PBE gives rhombohedral Sc₂InGaO₆ in R3, rhombohedral an electron effective mass of 0.38 m_e.
PBEsol predicts that tetragonal HfTiCu₂Ge₂ in I4mm, tetragonal has a density of states within about 0.2 eV of the Fermi level of 0.328 states/eV per atom.
MACE-MPA-0 (machine-learned potential) gives rhombohedral Sc₂AlInO₆ in R3, rhombohedral a bulk modulus of 174 GPa.
RPBE gives Ge substituting for Al (site 2 of 4) in Al4HfZrC5 in Cm (1 in 12) a density of states within about 0.4 eV of the Fermi level of 0.093 states/eV per atom.
PBE0@PBE predicts that the (101) face of tetragonal CaCdF₄ in P4/mmm, tetragonal (9.5 Å film) has an ionization potential of 10.12 eV.
PBE predicts that the (010) face of orthorhombic TiMo in Cmmm, orthorhombic (11.5 Å film) (remark: doubtful: it includes the strain energy of another functional's geometry) has a surface energy of 2.17 J/m2.
GLLB-SC predicts that AlTaO4 in I41md has a theoretical band gap of 5.15 eV.
PBE predicts that the (112̄0) face of trigonal MnFeTe₂ in P3̄m1, trigonal (8.3 Å film) has a work function of 4.46 eV.